First-principles data

antifluorite Na2Te
functional: PBEsol's bands and phonons, by Fröhlich's formula
Fröhlich coupling constant α of the more strongly coupled carrier: 3.2